HSE06 on r2SCAN geometries predicts that an O atom (bonded to 1 Ga and 3 Zn; 3.04 Å from the defect) at an O vacancy (charge +2; the missing O was bonded to 1 In, 2 Ga and 1 Zn; nearest metals Ga at 2.1 Å, Ga at 2.3 Å, In at 2.7 Å, Ga at 3.0 Å and Zn at 3.0 Å) in amorphous In-Ga-Zn-O (In:Ga:Zn = 2:1:1) (remark: such values missed their lab check; a learned potential made the glass; includes a lasting rearrangement of the glass) has a ¹⁷O quadrupole coupling C_Q (eQV_zz/h) of 3.25 MHz.
r2SCAN gives an O atom (bonded to 2 In and 2 Zn; 2.96 Å from the defect) at an O vacancy holding two H (charge +2; as one H on metal and a hydroxyl; the missing O was bonded to 2 In and 2 Zn; nearest metals In at 2.1 Å, Zn at 2.1 Å, Zn at 2.4 Å, In at 2.8 Å and Zn at 3.0 Å) in a-In-Zn-O (cation ratio In:Zn = 1:2) (remark: such values missed their lab check; a learned potential made the glass) a ¹⁷O quadrupole coupling C_Q (eQV_zz/h) of 0.75 MHz and an asymmetry parameter of the nuclear quadrupole interaction of 0.85.
LAK on r2SCAN geometries gives an O atom (bonded to 3 In and 1 Zn; 3.86 Å from the defect) at an O vacancy (charge 0; the missing O was bonded to 2 In, 1 Ga and 1 Zn; nearest metals In at 1.7 Å, In at 1.9 Å, Zn at 2.6 Å, Ga at 3.2 Å and Ga at 3.3 Å) in amorphous In-Ga-Zn-O (In:Ga:Zn = 5:1:3) (remark: such values missed their lab check; a learned potential made the glass; the sign means little, as η is near 1) a ¹⁷O quadrupole coupling C_Q (eQV_zz/h) of -3.14 MHz.
r2SCAN gives an O atom (bonded to 3 In; to 3 In and 1 Ga without the defect; 3.16 Å from the defect) at an O vacancy holding one H (charge -1; as H on metal; the missing O was bonded to 1 In and 2 Ga; nearest metals Ga at 1.7 Å, Ga at 1.9 Å, In at 1.9 Å, In at 3.2 Å and In at 3.3 Å) in a-In-Ga-O (cation ratio In:Ga = 2:1) (remark: such values missed their lab check; a learned potential made the glass; it may ionize in a larger cell; metals trap two of the electrons, and in HSE06 such forms are almost never as stable as charge +1) a ¹⁷O quadrupole coupling C_Q (eQV_zz/h) of 3.79 MHz and an asymmetry parameter of the nuclear quadrupole interaction of 0.76.
HSE06 on r2SCAN geometries predicts that an O atom (bonded to 3 Ga; 3.53 Å from the defect) at interstitial H (charge -1; as H on metal; nearest metals Ga at 1.6 Å, Ga at 2.8 Å, Ga at 2.9 Å, Ga at 3.0 Å and Ga at 3.2 Å) in amorphous Ga2O3 (remark: such values missed their lab check; a learned potential made the glass; usually not the lowest form at this charge) has a ¹⁷O quadrupole coupling C_Q (eQV_zz/h) of 6.59 MHz.
LAK on r2SCAN geometries predicts that an O atom (bonded to 3 In; 3.00 Å from the defect) at interstitial H (charge -1; as a hydroxyl; nearest metals In at 2.7 Å, In at 2.8 Å, Zn at 2.9 Å, In at 3.2 Å and In at 3.3 Å) in amorphous In-Ga-Zn-O (In:Ga:Zn = 10:1:1) (remark: such values missed their lab check; a learned potential made the glass; it may ionize in a larger cell; metals trap two of the electrons, and in HSE06 such forms are almost never as stable as charge +1) has a ¹⁷O quadrupole coupling C_Q (eQV_zz/h) of 3.70 MHz.
LAK on r2SCAN geometries predicts that an O atom (bonded to 3 In; 3.11 Å from the defect) at an O vacancy holding one H (charge +1; as H on metal; the missing O was bonded to 2 In and 2 Ga; nearest metals Ga at 2.1 Å, In at 2.2 Å, Ga at 2.4 Å, In at 2.9 Å and In at 3.4 Å) in a-In-Ga-O (cation ratio In:Ga = 1:1) (remark: such values missed their lab check; a learned potential made the glass; the structure isn't a minimum in HSE06) has a ¹⁷O quadrupole coupling C_Q (eQV_zz/h) of 4.04 MHz.
LAK on r2SCAN geometries predicts that an O atom (bonded to 3 In and 1 Zn; 3.16 Å from the defect) at interstitial H (charge -1; as H on metal; nearest metals Ga at 1.6 Å, In at 2.0 Å, Zn at 3.0 Å, Ga at 3.1 Å and In at 3.5 Å) in amorphous In-Ga-Zn-O (In:Ga:Zn = 2:3:1) (remark: such values missed their lab check; a learned potential made the glass; usually not the lowest form at this charge; includes a lasting rearrangement of the glass) has a ¹⁷O quadrupole coupling C_Q (eQV_zz/h) of -1.39 MHz.
LAK on r2SCAN geometries predicts that an O atom (bonded to 2 Ga and 2 Zn; 3.94 Å from the defect) at interstitial H (charge -1; as H on metal; nearest metals Ga at 1.6 Å, Zn at 2.1 Å, In at 2.8 Å, Zn at 3.0 Å and Zn at 3.2 Å) in amorphous In-Ga-Zn-O (In:Ga:Zn = 1:2:1) (remark: such values missed their lab check; a learned potential made the glass; usually not the lowest form at this charge) has a ¹⁷O quadrupole coupling C_Q (eQV_zz/h) of 1.50 MHz.
HSE06 on r2SCAN geometries predicts that an O atom (bonded to 3 In at 2.08 to 2.16 Å) in a-In-Zn-O (cation ratio In:Zn = 2:1) (quenched, defect-free, sample ID 4) (remark: such values missed their lab check; a learned potential made the glass) has a ¹⁷O quadrupole coupling C_Q (eQV_zz/h) of 5.43 MHz.
HSE06 on r2SCAN geometries gives an O atom (bonded to 2 Ga and 1 Zn; 3.32 Å from the defect) at an O vacancy (charge 0; the missing O was bonded to 2 Ga and 1 Zn; nearest metals Ga at 1.5 Å, Ga at 1.6 Å, Zn at 2.7 Å, Ga at 3.0 Å and Ga at 3.5 Å) in amorphous In-Ga-Zn-O (In:Ga:Zn = 1:4:1) (remark: such values missed their lab check; a learned potential made the glass) a ¹⁷O quadrupole coupling C_Q (eQV_zz/h) of 3.15 MHz.
r2SCAN predicts that an O atom (bonded to 3 In and 1 Zn; 3.52 Å from the defect) at an O vacancy (charge +2; the missing O was bonded to 2 In and 1 Zn; nearest metals Zn at 2.3 Å, In at 2.3 Å, In at 2.8 Å, In at 3.1 Å and In at 3.2 Å) in amorphous In-Ga-Zn-O (In:Ga:Zn = 2:1:3) (remark: such values missed their lab check; a learned potential made the glass) has a ¹⁷O quadrupole coupling C_Q (eQV_zz/h) of -3.16 MHz and an asymmetry parameter of the nuclear quadrupole interaction of 0.77.
HSE06 on r2SCAN geometries predicts that an O atom (bonded to 1 In and 3 Zn at 1.97 to 2.21 Å) in a-In-Zn-O (cation ratio In:Zn = 1:5) (quenched, defect-free, sample ID 4) (remark: such values missed their lab check; a learned potential made the glass) has a ¹⁷O quadrupole coupling C_Q (eQV_zz/h) of -2.42 MHz.
r2SCAN predicts that an O atom (bonded to 4 In at 2.12 to 2.45 Å) in a-In-Zn-O (cation ratio In:Zn = 1:1) (quenched, defect-free, sample ID 5) (remark: such values missed their lab check; a learned potential made the glass) has a ¹⁷O quadrupole coupling C_Q (eQV_zz/h) of -1.54 MHz and an asymmetry parameter of the nuclear quadrupole interaction of 0.60.
HSE06 on r2SCAN geometries gives an O atom (bonded to 1 Ga and 2 Zn; 2.87 Å from the defect) at an O vacancy (charge 0; the missing O was bonded to 2 Ga and 2 Zn; nearest metals Ga at 1.6 Å, Ga at 1.8 Å, Zn at 2.5 Å, Zn at 2.6 Å and Zn at 2.8 Å) in amorphous Ga-Zn oxide (Ga:Zn = 2:1) (remark: such values missed their lab check; a learned potential made the glass) a ¹⁷O quadrupole coupling C_Q (eQV_zz/h) of 5.50 MHz.
HSE06 on r2SCAN geometries predicts that an O atom (bonded to 2 In and 2 Zn; 3.45 Å from the defect) at an O vacancy (charge +2; the missing O was bonded to 2 In and 2 Zn; nearest metals Zn at 2.2 Å, Zn at 2.2 Å, Ga at 2.7 Å, In at 2.8 Å and In at 2.9 Å) in amorphous In-Ga-Zn-O (In:Ga:Zn = 1:1:4) (remark: such values missed their lab check; a learned potential made the glass) has a ¹⁷O quadrupole coupling C_Q (eQV_zz/h) of -2.90 MHz.